{"compound": "BaPtTeO6", "space_group": "No. 149", "method": "r2SCAN", "r2SCAN-BTE phonon thermal conductivity at 300 K, maximised over all directions [W/(m·K)]": 10.46}
{"compound": "CdGaSbS", "space_group": "No. 31", "system": "temperature: 300", "method": "r2SCAN+rVV10", "r2SCAN-BTE phonon thermal conductivity at 300 K, maximised over all directions [W/(m·K)]": 11.19, "isotropic average of the lattice thermal conductivity tensor at 300 K without isotopic disorder (phonon Boltzmann equation, r2SCAN meta-GGA) [W/(m·K)]": 9.50, "4-phonon to total scattering rate ratio for heat-carrying modes (phonon BTE, r2SCAN, 300 K) [%]": 16.7, "phonon mean free path at 50% cumulative lattice thermal conductivity at 300 K (BTE, r2SCAN) [nm]": 204.3, "lattice thermal conductivity κ_a at 300 K from r2SCAN BTE calculations [W/(m·K)]": 11.19, "BTE-calculated b-direction phonon thermal conductivity κ_ph at 300 K in r2SCAN [W/(m·K)]": 7.78}
{"compound": "MgZnSi2P4", "space_group": "No. 82", "method": "r2SCAN", "r2SCAN-BTE phonon thermal conductivity at 300 K, maximised over all directions [W/(m·K)]": 19.52}
{"compound": "Li4SrP2", "space_group": "R-3m", "method": "r2SCAN+rVV10", "r2SCAN-BTE phonon thermal conductivity at 300 K, maximised over all directions [W/(m·K)]": 4.49}